r2SCAN run on eta-Mn3N2 finished: shortest Mn–N bond length = 1.93 Å
r2SCAN+rVV10 run on Bi3ScS6 [R-3] finished: shortest Sc–S bond length = 2.57 Å, shortest Bi–S bond length = 2.67 Å
r2SCAN+rVV10 run on PbHg2Cl6 [P-1] finished: shortest Hg–Cl bond length = 2.35 Å, shortest Pb–Cl bond length = 2.85 Å
r2SCAN run on Ba3ScB9O18 [P63/m] finished: shortest B–O bond length = 1.32 Å, shortest Sc–O bond length = 2.12 Å, shortest Ba–O bond length = 2.70 Å
r2SCAN run on CoTi4S8 [C2/m] finished: shortest Ti–S bond length = 2.40 Å, shortest Co–S bond length = 2.41 Å
r2SCAN run on Ti2GaN MAX phase finished: shortest Ti–N bond length = 2.08 Å, shortest Ti–Ga bond length = 2.77 Å
r2SCAN+rVV10 run on TiTeS [R-3m] finished: shortest Ti–S bond length = 2.40 Å, shortest Ti–Te bond length = 2.79 Å
r2SCAN run on T′-La2CuO4 finished: shortest Cu–O bond length = 2.00 Å, shortest La–O bond length = 2.37 Å